DFT results

compound & symmetry & functional & n$_{r2SCAN}$ & birefringence Δn (r2SCAN) \\
\hline
Cu3ScS3 & P-31m & r²SCAN, on the structure from HSE06, of the electrons alone, at long wavelengths & 3.223 & 0.235 \\
tetragonal PdBe$_2$S$_3$ & P4$_2$/mmc, no. 131 & r²SCAN, on the structure from r²SCAN, of the electrons alone, at long wavelengths & 2.707 & 0.117 \\
monoclinic Sr$_9$P$_5$N$_{12}$ & C2/m, no. 12 & r²SCAN, on the structure from HSE06, of the electrons alone, at long wavelengths & 2.252 & 0.104 \\
monoclinic HfLuHO$_3$ & P2$_1$, no. 4 & r²SCAN, on the structure from r²SCAN, of the electrons alone & 2.089 & 0.064 \\